Calculated properties

- amorphous HfO2 with an OH surface density of 6.7 per nm², recoil ejection of H from the surface, kick along the outward normal to the H atom, which has 1 H-O bond to the surface and is outermost, 1.19 nm² cell at 0 K, one trajectory after a recoil of 6.176 eV: r2SCAN molecular dynamics (remark: a learned potential made the glass) outward z-displacement of H at time 1.64 fs 0.53 Å, outward z-displacement of H at time 3.75 fs 1.03 Å, outward z-displacement of H at time 7.9 fs 1.55 Å, outward z-displacement of H at time 17.21 fs 2.01 Å